First-principles data

According to DFT (r2SCAN), La2RhPt3Sb4 (P-4m2) has a La 5d partial density of states at the Fermi level per eV per La atom of 0.45, a La 4f partial density of states at the Fermi level per eV per La atom of 0.080, a Rh 4d partial density of states at the Fermi level per eV per Rh atom of 0.74, a Pt 5d partial density of states at the Fermi level per eV per Pt atom of 0.22, a Sb 5s partial density of states at the Fermi level per eV per Sb atom of 0.046 and a Sb 5p partial density of states at the Fermi level per eV per Sb atom of 0.26.
At the r²SCAN+rVV10 level, Tl₃Sc₂PaS₆ (C2/m) shows a magnetisation μ_0M of 0.049 T and a Fermi-level spin polarization of 15 %.